{"compound": "adsorbed cyclo-C(CHCH₃)CHCHCHCH on the (111) surface of nickel", "method": "detailed balance with unit sticking on r2SCAN+rVV10//rev-vdW-DF2", "remark": "the same calculation in rev-vdW-DF2 missed its lab check on binding energies", "lg(k_des/s⁻¹) at T = 200 °C": -13.0, "lg(k_des/s⁻¹) at T = 300 °C": -7.5, "lg(k_des/s⁻¹) at T = 400 °C": -3.6}
{"compound": "CH3CH(CH3)OH adsorbed on Si-terminated C49-TiSi2(021) (axes a < c < b)", "method": "detailed balance with unit sticking on r2SCAN+rVV10//rev-vdW-DF2", "remark": "the same calculation in rev-vdW-DF2 missed its lab check on binding energies", "lg(k_des/s⁻¹) at T = 200 °C": 9.5, "lg(k_des/s⁻¹) at T = 300 °C": 10.7, "lg(k_des/s⁻¹) at T = 400 °C": 11.5}
{"compound": "Ni(Me-amd)2 adsorbed on Ni-terminated δ-Ni2Si(100) (axes b < a < c)", "system": "Me-amd: N,N'-dimethylacetamidinate", "method": "detailed balance with unit sticking on r2SCAN+rVV10//rev-vdW-DF2", "remark": "the same calculation in rev-vdW-DF2 missed its lab check on binding energies", "lg(k_des/s⁻¹) at T = 200 °C": -26.9, "lg(k_des/s⁻¹) at T = 300 °C": -18.5, "lg(k_des/s⁻¹) at T = 400 °C": -12.6}
{"compound": "SiHCl3 adsorbed on Si-terminated tetragonal MoSi2(112)", "method": "detailed balance with unit sticking on rev-vdW-DF2", "remark": "this method missed its lab check on binding energies", "lg(k_des/s⁻¹) at T = 200 °C": 12.3, "lg(k_des/s⁻¹) at T = 300 °C": 12.8, "lg(k_des/s⁻¹) at T = 400 °C": 13.2}
{"compound": "CF₂O on the (110) surface of tungsten", "method": "detailed balance with unit sticking on RPBE//rev-vdW-DF2", "remark": "the same calculation in rev-vdW-DF2 missed its lab check on binding energies; some starts fell apart, so it may be short-lived", "lg(k_des/s⁻¹) at T = 200 °C": 12.7, "lg(k_des/s⁻¹) at T = 300 °C": 13.4, "lg(k_des/s⁻¹) at T = 400 °C": 13.8}
{"compound": "EtCpH adsorbed on Ru(10-11)", "system": "EtCpH: 1-ethylcyclopentadiene", "method": "detailed balance with unit sticking on r2SCAN+rVV10//rev-vdW-DF2", "remark": "the same calculation in rev-vdW-DF2 missed its lab check on binding energies", "lg(k_des/s⁻¹) at T = 200 °C": -17.1, "lg(k_des/s⁻¹) at T = 300 °C": -10.7, "lg(k_des/s⁻¹) at T = 400 °C": -6.3}
{"compound": "AlClF₂ surface species on a RuAl(100) slab with aluminum termination", "method": "detailed balance with unit sticking on optB88-vdW//rev-vdW-DF2", "remark": "the same calculation in rev-vdW-DF2 missed its lab check on binding energies", "lg(k_des/s⁻¹) at T = 200 °C": -11.9, "lg(k_des/s⁻¹) at T = 300 °C": -6.8, "lg(k_des/s⁻¹) at T = 400 °C": -3.2}
{"compound": "AlH₂Br on the (110) surface of molybdenum", "method": "detailed balance with unit sticking on optB88-vdW//rev-vdW-DF2", "remark": "the same calculation in rev-vdW-DF2 missed its lab check on binding energies; some starts fell apart, so it may be short-lived", "lg(k_des/s⁻¹) at T = 200 °C": -14.9, "lg(k_des/s⁻¹) at T = 300 °C": -9.4, "lg(k_des/s⁻¹) at T = 400 °C": -5.6}
{"compound": "CH3NC(CH3)NCH2 adsorbed on Rh(111)", "method": "detailed balance with unit sticking on rev-vdW-DF2", "remark": "this method missed its lab check on binding energies", "lg(k_des/s⁻¹) at T = 200 °C": -12.7, "lg(k_des/s⁻¹) at T = 300 °C": -7.2, "lg(k_des/s⁻¹) at T = 400 °C": -3.4}
{"compound": "Si₃H₈ surface species on a NbSi₂(101̄2) slab with silicon termination", "method": "detailed balance with unit sticking on optB88-vdW//rev-vdW-DF2", "remark": "the same calculation in rev-vdW-DF2 missed its lab check on binding energies; some starts fell apart, so it may be short-lived", "lg(k_des/s⁻¹) at T = 200 °C": 6.9, "lg(k_des/s⁻¹) at T = 300 °C": 9.1, "lg(k_des/s⁻¹) at T = 400 °C": 10.5}
{"compound": "AlH₂(Me-amd) on Al₃Sc(111) terminated by both Al and Sc", "system": "Me-amd: N,N'-dimethylacetamidinate", "method": "detailed balance with unit sticking on r2SCAN+rVV10//rev-vdW-DF2", "remark": "the same calculation in rev-vdW-DF2 missed its lab check on binding energies; some starts fell apart, so it may be short-lived", "lg(k_des/s⁻¹) at T = 200 °C": 4.5, "lg(k_des/s⁻¹) at T = 300 °C": 7.4, "lg(k_des/s⁻¹) at T = 400 °C": 9.4}
{"compound": "CH₄–NiSi(010) adsorption system (nickel/silicon surface termination, Miller indices in the b < a < c setting)", "method": "detailed balance with unit sticking on optB88-vdW//rev-vdW-DF2", "remark": "the same calculation in rev-vdW-DF2 missed its lab check on binding energies", "lg(k_des/s⁻¹) at T = 200 °C": 11.1, "lg(k_des/s⁻¹) at T = 300 °C": 11.2, "lg(k_des/s⁻¹) at T = 400 °C": 11.2}
{"compound": "Zn(C2H5)F adsorbed on Ir(111)", "method": "detailed balance with unit sticking on optB88-vdW//rev-vdW-DF2", "remark": "the same calculation in rev-vdW-DF2 missed its lab check on binding energies; some starts fell apart, so it may be short-lived", "lg(k_des/s⁻¹) at T = 200 °C": 1.7, "lg(k_des/s⁻¹) at T = 300 °C": 4.1, "lg(k_des/s⁻¹) at T = 400 °C": 5.8}
{"compound": "CH3CH2CH3 adsorbed on Si-terminated ZrSi2(021) (axes c < a < b)", "method": "detailed balance with unit sticking on r2SCAN+rVV10//rev-vdW-DF2", "remark": "the same calculation in rev-vdW-DF2 missed its lab check on binding energies", "lg(k_des/s⁻¹) at T = 200 °C": 12.3, "lg(k_des/s⁻¹) at T = 300 °C": 12.7, "lg(k_des/s⁻¹) at T = 400 °C": 13.0}
{"compound": "Co(iPr-amd)2 adsorbed on Co/Si-terminated CoSi2(110)", "system": "iPr-amd: N,N'-diisopropylacetamidinate", "method": "detailed balance with unit sticking on optB88-vdW//rev-vdW-DF2", "remark": "the same calculation in rev-vdW-DF2 missed its lab check on binding energies", "lg(k_des/s⁻¹) at T = 200 °C": -7.4, "lg(k_des/s⁻¹) at T = 300 °C": -2.1, "lg(k_des/s⁻¹) at T = 400 °C": 1.5}
{"compound": "CH₃CH(CH₃)CH₃* on γ-TiAl(110) with Al termination", "method": "detailed balance with unit sticking on rev-vdW-DF2", "remark": "this method missed its lab check on binding energies", "lg(k_des/s⁻¹) at T = 200 °C": 12.0, "lg(k_des/s⁻¹) at T = 300 °C": 12.4, "lg(k_des/s⁻¹) at T = 400 °C": 12.7}
{"compound": "AlH₂Cl surface species on an Al₃Ta(110) slab with aluminum termination", "method": "detailed balance with unit sticking on rev-vdW-DF2", "remark": "this method missed its lab check on binding energies", "lg(k_des/s⁻¹) at T = 200 °C": -4.5, "lg(k_des/s⁻¹) at T = 300 °C": -0.8, "lg(k_des/s⁻¹) at T = 400 °C": 1.8}
{"compound": "surface-bound NH₃ on aluminum-terminated θ-CuAl₂(001)", "method": "detailed balance with unit sticking on r2SCAN+rVV10//rev-vdW-DF2", "remark": "the same calculation in rev-vdW-DF2 missed its lab check on binding energies", "lg(k_des/s⁻¹) at T = 200 °C": 5.6, "lg(k_des/s⁻¹) at T = 300 °C": 7.3, "lg(k_des/s⁻¹) at T = 400 °C": 8.4}
{"compound": "adsorbed AlH₂I on Al/Ir-terminated IrAl(110)", "method": "detailed balance with unit sticking on r2SCAN+rVV10//rev-vdW-DF2", "remark": "the same calculation in rev-vdW-DF2 missed its lab check on binding energies; a bond is so stretched that an adsorbate may be little more than its pieces", "lg(k_des/s⁻¹) at T = 200 °C": -27.8, "lg(k_des/s⁻¹) at T = 300 °C": -20.0, "lg(k_des/s⁻¹) at T = 400 °C": -14.6}
{"compound": "SiH₂F₂ on the Si-terminated IrSi(011) surface (axes b < a < c)", "method": "detailed balance with unit sticking on r2SCAN+rVV10//rev-vdW-DF2", "remark": "the same calculation in rev-vdW-DF2 missed its lab check on binding energies; some starts fell apart, so it may be short-lived", "lg(k_des/s⁻¹) at T = 200 °C": 11.9, "lg(k_des/s⁻¹) at T = 300 °C": 12.4, "lg(k_des/s⁻¹) at T = 400 °C": 12.6}
{"compound": "CH₂CCCCH₂ surface species on ScSi(010) with Sc and Si in the topmost layer (axis lengths c < a < b)", "method": "detailed balance with unit sticking on r2SCAN+rVV10//rev-vdW-DF2", "remark": "the same calculation in rev-vdW-DF2 missed its lab check on binding energies", "lg(k_des/s⁻¹) at T = 200 °C": -20.4, "lg(k_des/s⁻¹) at T = 300 °C": -13.7, "lg(k_des/s⁻¹) at T = 400 °C": -9.0}
{"compound": "N(CH3)3 adsorbed on Al/Ni-terminated NiAl(110)", "method": "detailed balance with unit sticking on r2SCAN+rVV10//rev-vdW-DF2", "remark": "the same calculation in rev-vdW-DF2 missed its lab check on binding energies", "lg(k_des/s⁻¹) at T = 200 °C": 6.0, "lg(k_des/s⁻¹) at T = 300 °C": 7.8, "lg(k_des/s⁻¹) at T = 400 °C": 9.0}
{"compound": "MoOBr₃ surface species on a Mo₃Si(110) slab with silicon termination", "method": "detailed balance with unit sticking on optB88-vdW//rev-vdW-DF2", "remark": "the same calculation in rev-vdW-DF2 missed its lab check on binding energies; some starts fell apart, so it may be short-lived", "lg(k_des/s⁻¹) at T = 200 °C": -17.1, "lg(k_des/s⁻¹) at T = 300 °C": -10.7, "lg(k_des/s⁻¹) at T = 400 °C": -6.3}
{"compound": "SiO adsorbed on Ru/Si-terminated CsCl-type RuSi(110)", "method": "detailed balance with unit sticking on RPBE//rev-vdW-DF2", "remark": "the same calculation in rev-vdW-DF2 missed its lab check on binding energies; a pose that displaces a surface atom is lower", "lg(k_des/s⁻¹) at T = 200 °C": -0.8, "lg(k_des/s⁻¹) at T = 300 °C": 2.0, "lg(k_des/s⁻¹) at T = 400 °C": 4.0}